According to HSE06 hybrid DFT, triclinic KCaCo2Cl8 in #2 has a calculated E_gap of 0.38 eV.
According to HSE06 hybrid DFT, trigonal yttrium chloride in #163 has a calculated E_gap of 6.04 eV.
According to r2SCAN meta-GGA, tetragonal ordered Ba0.75Ca0.25Au in #123 has a calculated E_gap of 0.00 eV.
At the HSE06 hybrid DFT level, rhombohedral NaInI2 in #160 shows a calculated E_gap of 2.65 eV.
According to HSE06 hybrid DFT, YSc3C2Te2 in P3m1 has a calculated E_gap of 0.00 eV.
At the r2SCAN meta-GGA level, La3AgIn3Ge2 in P-62m shows a calculated E_gap of 0.00 eV.
According to HSE06 hybrid DFT, tetragonal K4Cu3F10 in #139 has a calculated E_gap of 0.25 eV.
At the HSE06 hybrid DFT level, Ba2ScInSe5 in Cmc21 shows a calculated E_gap of 2.19 eV.
At the HSE06 hybrid DFT level, Ag3(NO3)2(N3) in Cmc21 shows a calculated E_gap of 3.57 eV.
According to r2SCAN meta-GGA, AlB2-type manganese diboride in #191 has a calculated E_gap of 0.00 eV. In experiments on it, the band gap is 0 eV (a metal, no gap).
At the HSE06 hybrid DFT level, monoclinic In2NpBr4Cl2 in #12 shows a calculated E_gap of 2.41 eV.
According to r2SCAN+rVV10, SrLaCuSe3 in Cmcm has a calculated E_gap of 1.51 eV.